First-principles data

Sb-site Ge in Ti₂Pd₂AlSb (I-42d) was studied in r2SCAN with HSE06 band edges, where its ε(0/1-) − E_v equals 0.09 eV and its E_c − ε(0/1-) equals 0.78 eV.
The O self-interstitial in Ag₃BO₃ (silver orthoborate) (R-3c) was studied in r2SCAN with HSE06 band edges (remark: further charges may be stable), where its ε(1-/2-) − E_v equals 1.28 eV and its E_c − ε(1-/2-) equals 0.93 eV.
The complex formed by In-site Sn and the Zn vacancy in InGaZnO₄ (IGZO) (P2/m) (ordered alloy phase) was studied in PBE0 (remark: the host may rearrange around Sn_In–v_Zn(+1); Sn_In–v_Zn can rearrange into a lower defect), where its ε(1+/1-) − E_v equals 1.23 eV.
The complex formed by In-site Ga and In-site Si in cubic indium(III) oxide was studied in PBE0, where its ε(2+/1+) − E_v equals 1.03 eV.
Within DFT-HSE06, the Ga vacancy in CuMg₂GaSe₄ (I-42m) (remark: further charges may be stable) is found to have an ε(2-/3-) − E_v of 1.72 eV and an E_c − ε(2-/3-) of 0.49 eV.
Within DFT-HSE06, O-site C in γ-BWO (Wyckoff position 4a (0.23, 0.27, 0.85)) is found to have an ε(4+/3+) − E_v of 2.14 eV, an E_c − ε(4+/3+) of 1.21 eV, an ε(0/2-) − E_v of 2.69 eV and an E_c − ε(0/2-) of 0.67 eV.
The complex formed by Sn-site Al and Sn-site Sb in cassiterite (stannic oxide) was studied in DFT-r2SCAN, where its ε(1+/0) − E_v equals -0.12 eV.
Within r2SCAN+rVV10 with HSE06 band edges, As-site O in Mg₂SnSiAs₄ (I-4) is found to have an ε(0/1-) − E_v of 0.86 eV and an E_c − ε(0/1-) of 1.03 eV.
Te vacancy in ZnAl2Te4 (I-4) was studied in DD-RSH-CAM, where its ε(2+/0) − E_v equals 0.78 eV, its E_c − ε(2+/0) equals 1.92 eV, its ε(0/2-) − E_v equals 1.89 eV and its E_c − ε(0/2-) equals 0.81 eV.
A Pt-on-Zn antisite defect in ZnPtF₆ (R-3) was studied in r2SCAN with HSE06 band edges (remark: further charges may be stable), where its ε(2+/1+) − E_v equals 0.97 eV, its E_c − ε(2+/1+) equals 3.39 eV, its ε(1+/0) − E_v equals 2.08 eV and its E_c − ε(1+/0) equals 2.28 eV.
Within r2SCAN with HSE06 band edges, Ge-site Al in SrCu₂GeS₄ (P3₂21) is found to have an ε(0/1-) − E_v of 0.08 eV and an E_c − ε(0/1-) of 2.31 eV.
The complex formed by N-site C and the O vacancy in Si₂N₂O (disilicon dinitride oxide) (Cmc2₁) was studied in DFT-HSE06, where its ε(2+/1+) − E_v equals 0.58 eV, its E_c − ε(2+/1+) equals 6.03 eV, its ε(1+/0) − E_v equals 1.90 eV, its E_c − ε(1+/0) equals 4.71 eV, its ε(0/1-) − E_v equals 2.68 eV and its E_c − ε(0/1-) equals 3.93 eV.
Within DFT-r2SCAN, the complex formed by the O vacancy and the O vacancy in alpha-beryllia (remark: v_O–v_O(+4) may not be converged) is found to have an ε(4+/2+) − E_v of 1.97 eV.
K on Hf's site in HfO2 (Pca21) was studied in DD-RSH-CAM (remark: further charges may be stable), where its ε(3+/0) − E_v equals 1.24 eV, its E_c − ε(3+/0) equals 5.95 eV, its ε(0/1-) − E_v equals 1.86 eV, its E_c − ε(0/1-) equals 5.33 eV, its ε(1-/3-) − E_v equals 2.45 eV and its E_c − ε(1-/3-) equals 4.74 eV.
Within DD-RSH-CAM, a Sb-on-Te antisite defect in rhombohedral antimony(III) telluride (R-3m) (Wyckoff position 6c at (0, 0, 0.21)) is found to have an ε(0/1-) − E_v of 0.00 eV and an E_c − ε(0/1-) of 0.30 eV.
A Hg-on-Mg antisite defect in MgHgSe₂ (P-4m2) was studied in DFT-HSE06 (remark: further charges may be stable), where its ε(2+/0) − E_v equals 0.06 eV and its E_c − ε(2+/0) equals 1.45 eV.
Within DD-RSH-CAM, Te vacancy in GeAs2Te4 (R-3m) (site 6c at 0 0 0.13) (remark: further charges may be stable) is found to have an ε(2+/0) − E_v of 0.29 eV and an E_c − ε(2+/0) of 0.02 eV.
Within DFT-HSE06, the Ga vacancy in Ag₂GaBO₄ (I-4) is found to have an ε(2-/3-) − E_v of 1.77 eV and an E_c − ε(2-/3-) of 0.30 eV.
Al on Zn's site in HgZn2Te3 (Cc) (site 4a at 0.0 0.42 0.0) was studied in r2SCAN+rVV10 with HSE06 band edges, where its ε(1+/0) − E_v equals 1.43 eV and its E_c − ε(1+/0) equals 0.01 eV.
A Cd-on-Ag antisite defect in Ag₄CdSi₂S₇ (Cc) (Wyckoff position 4a (0.07, 0.29, 0.36)) was studied in r2SCAN with HSE06 band edges, where its ε(1+/0) − E_v equals 2.34 eV and its E_c − ε(1+/0) equals 0.04 eV.
O vacancy in LaBiO4 (C2/c) (site 8f at 0.16 0.29 0.66) was studied in DD-RSH-CAM (remark: further charges may be stable), where its ε(2+/1+) − E_v equals 2.00 eV, its E_c − ε(2+/1+) equals 1.44 eV, its ε(1+/0) − E_v equals 2.13 eV and its E_c − ε(1+/0) equals 1.31 eV.
A H interstitial in AgCd₂AlS₄ (I-42m) was studied in DFT-HSE06, where its ε(1+/1-) − E_v equals 2.10 eV and its E_c − ε(1+/1-) equals 0.37 eV.
Within PBE0, the complex formed by Ga-site Al and O-site C in monoclinic gallium(III) oxide (remark: Al_Ga–C_O(+2) has rearranged away from the named sites; the host may rearrange around Al_Ga–C_O(+2)) is found to have an ε(2+/0) − E_v of 2.84 eV.
Si-site P in pseudowollastonite (calcium metasilicate) (C2/c) (8f site at (0.21, 0.46, 0.12)) was studied in r2SCAN with HSE06 band edges, where its ε(1+/1-) − E_v equals 4.77 eV and its E_c − ε(1+/1-) equals 1.77 eV.